At the transition-state theory on r²SCAN+rVV10 level, the reaction C4H9S* + H2O → BuSH + OH* at a full inhibitor layer of butanethiol (bound by BuSH → C4H9S* + ½ H2; 5.6 per nm²) on bare TiN(100) (1.78 nm² cell, gas at 10 Pa) (remark: this method missed its lab check on layers' densities and losses) shows a log10 of the reverse rate constant in s⁻¹ (250 °C) of 11.6, a Arrhenius activation energy of desorption of the gaseous product (250 °C) of 0.81 eV, a log10 of the prefactor of desorption of the gaseous product in s⁻¹ (250 °C) of 18.7, a log10 of the rate constant of desorption of the gaseous product in s⁻¹ (250 °C) of 10.9 and a log10 of the reaction probability per collision (250 °C) of 0.0.